Calculated properties

A pair made of a lanthanum-on-hafnium substitution and hydrogen in an interstitial position in polar orthorhombic hafnia [Pca2$_1$, #29] (charge -1, spin 1/2, about C1 symmetry, nucleus: O with 4 Hf at 2.13 to 2.23 Å and 1 H at 2.30 Å, 2.3 Å from the atom with the most spin) was studied in HSE (remark: this charge is never the stable one; the electron may be partly the host's own), where its Fermi contact hyperfine coupling a$_{iso}$ of ¹⁷O equals -14.9 MHz, its electron–nuclear dipolar coupling constant T for ¹⁷O (A∥ = A$_{iso}$ + 2T) equals -6.11 MHz, its ¹⁷O quadrupole coupling constant equals -1.36 MHz, its electric field gradient asymmetry parameter equals 0.60, its atomic spin population (Voronoi partitioning) equals 0.035 electrons and its atomic s spin population ρ$_s$ (PAW sphere) equals 0.002 electrons.